Calculated properties

| Crystal | Case | Functional | Remark | Result |
|---|---|---|---|---|
| bare Cu(110) surface | Si atom (in SiH3; bonded to 3 H, and to 5 Cu of the surface) of the adsorbed product of the step SiH4 → SiH3* + H*, coverage 0.93 per nm² | r2SCAN+rVV10 | the product may have lower forms | shortest bond length Si-H 1.49 Å; longest bond length Si-H 1.63 Å; shortest bond length Si-Cu (to the surface) 2.36 Å; longest bond length Si-Cu (to the surface) 2.67 Å; height above the adsorbate-free surface's top heavy atom 1.2 Å |
| bare (10-10) face of AlN | Si atom (bonded to 3 H and N, and to N of the surface) of intact adsorbed SiH3(NMe2), coverage 1.08 per nm² | r2SCAN+rVV10 | at best metastable, as a reacted form is lower | shortest bond length Si-H 1.49 Å; longest bond length Si-H 1.69 Å; bond length Si-N 1.99 Å; bond length Si-N (to the surface) 1.85 Å; height above the adsorbate-free surface's top heavy atom 1.7 Å |